When Al5As3PSb in #8 is calculated with GFN1-xTB (tight binding), the polycrystalline transverse sound velocity is 2.695 km s⁻¹ and the Debye temperature (elastic) is 319.9 K.